DFT results

## HfPtNiZn (space group F-43m), +1% biaxial strain in the (111) plane
r2SCAN results
volume: 15.2 Å³/atom

## TaNb₂Au₆ (space group R3̄m, #166)
OFR2 results
volume: 16.9 Å³/atom